r²SCAN-L predicts that Fe2Pt2Ni5 [C2/m] has a net spin moment of 1.08 μ_B/atom. BEEF-vdW predicts that CdGa3 [Cmmm] (-1% uniaxial deformation along [010]) has an atomic volume of 20.9 Å³/atom. HSE06 predicts that VMoP2 [P63/mmc] has a calculated band-gap energy of 0.00 eV. HSE06 gives Nb2CoAl4 [Cm] (nonmagnetic calculation) (remark: doubtful: it includes the strain energy of another functional's geometry) a relative energy (reference: run with ferromagnetic initial moments) of 984.2 meV per Co atom. HSE06 predicts that La3Pd4Pb4 [Immm] has an enthalpy of formation of -0.79 eV/atom. rVV10 predicts that C5H6N2O5 [P-1] (external pressure of 1 GPa) has an effective mass of electrons of 4.37 m_0. PET-OMat-S (machine-learned potential) predicts that Sr2CuPd3P4 [P-4m2] has a lowest ω_opt(Γ) (< 0 if imaginary) of 53.77 cm^-1. MACE-MPA-0 (machine-learned potential) predicts that Ir5Al6 [Immm] has a lowest ω_opt(Γ) (< 0 if imaginary) of 95.46 cm^-1. HSE06 predicts that Sn4Ge4SeSTe6 [P-1] (ε_biax = +2.4% in the (001) plane) has a calculated smallest direct gap of 0.422 eV. vdW-DF3-opt2 predicts that Zn3SnS4 [Pm-3m] has an average DOS within approximately ±0.2 eV of the Fermi level of 0.180 states/eV per atom. N12 predicts that C7H7NO3S [P-1] (remark: doubtful: it includes the strain energy of another functional's geometry) has an enthalpy of formation of -0.16 eV/atom. PET-OMat-S (machine-learned potential) gives CaCu4In2Sn [R-3m] a bulk elastic modulus of 54 GPa. MACE-MPA-0+D3(BJ) (machine-learned potential) gives SeO2Cl2 [Fdd2] (at 4 GPa) an atomic volume of 18.9 Å³/atom. LDA predicts that NaGaSe2 [Ibam] has a hole conductivity effective mass (directional harmonic mean) of 0.574 m_0. HSE06 predicts that Ca2MgS3 [P-3m1] has an effective mass of electrons of 0.41 m_0. G0W0+BSE gives CO2 [P42/mnm] (at 2 GPa) an Eb (lowest direct exciton) of 4.594 eV and a n(589 nm) with excitonic effects of 1.493. In experiments on CO2 (solid, Pa-3) at ambient pressure, the refractive index is 1.41 (at 589 nm).